Simulation summary

| crystal | symmetry | measured | functional | bulk modulus [GPa] |
|---|---|---|---|---|
| Al2SiO5 | Pnnm | bulk modulus = 162 GPa (andalusite, single crystal, 298 K, adiabatic) | r2SCAN+rVV10 | 162 |